Simulation summary

DFT (r2SCAN) run on Mn5Cr2Ti10C2 [I4/mmm, no. 139] finished: theoretical band gap Eg = 0.00 eV
hybrid DFT (HSE06) run on SrC2-II [C2/c] finished: theoretical band gap Eg = 3.48 eV
DFT (r2SCAN) run on NaGeRuO5 [C2/c, no. 15] finished: theoretical band gap Eg = 1.10 eV
DFT (r2SCAN) run on RuBi3O7 [C222_1, no. 20] finished: theoretical band gap Eg = 0.38 eV
DFT (r2SCAN) run on TiSi2N4 [R-3m] finished: theoretical band gap Eg = 1.09 eV
HSE06 with spin-orbit coupling run on K5NaHg3PbSn2 [C2/m] finished: theoretical band gap Eg = 0.51 eV
r²SCAN+rVV10 run on La2SbTe2 [Ibam] finished: theoretical band gap Eg = 0.00 eV
hybrid DFT (HSE06) run on ordered Cd0.5Zn1.5AsI [C2, no. 5] finished: theoretical band gap Eg = 1.92 eV
hybrid DFT (HSE06) run on SbI2F [P-1, no. 2] finished: theoretical band gap Eg = 2.85 eV
HSE06+D3 run on FeNdTe3 [P4/nmm, no. 129] (remark: 4f levels left out) finished: theoretical band gap Eg = 0.00 eV
DFT (r2SCAN) run on SnZn2Zr2 [Fdd2, no. 43] finished: theoretical band gap Eg = 0.00 eV
hybrid DFT (HSE06) run on BeB9O16H3 [P1, no. 1] finished: theoretical band gap Eg = 8.71 eV
r²SCANh run on TaMg2N3 [Fddd, no. 70] finished: theoretical band gap Eg = 2.18 eV
hybrid DFT (HSE06) run on CrSeS [C2/m, no. 12] finished: theoretical band gap Eg = 0.00 eV
hybrid DFT (HSE06) run on Mn2NdLaAs2Te2 [Pmm2, no. 25] (remark: 4f levels left out) finished: theoretical band gap Eg = 0.59 eV
r²SCAN+U+rVV10 run on VI3 [P4_2/m, no. 84] finished: theoretical band gap Eg = 0.62 eV; vs measured: VI3 (phase not stated): band gap = 0.6 eV (bulk)